Formula	System	Theory	Remark	C_Q (e²qQ/h) of ¹¹⁵In [MHz]
a-InGaZnO4 model prepared by cooling at 3 K/ps	In atom (bonded to 6 O at 2.09 to 2.29 Å) (the lower in coupling of 2 such), defect-free quenched configuration #8	r2SCAN with semicore states	such values missed their lab check, which had only other elements; a learned potential made the glass	-261